{"formula": "alpha-cristobalite SiO₂ (101) surface carrying 4.9 × 10¹⁴ single silanols/cm²", "case": "band of the rock of CH3 bonded to C (the lower in wavenumber of 2 such; 4 modes per cell) at the reacting site after the step O-H* + Ru(EtCp)(dmpd) → O-Ru(dmpd)* + EtCpH (dmpd = 2,4-dimethylpentadienyl), 1.6 nm² cell", "xc": "DFT (PBEsol)", "remark": "not checked against measurements; the product may have lower forms; rough, from few k-points", "infrared intensity (per cell, summed over both in-plane directions) [km/mol]": 11}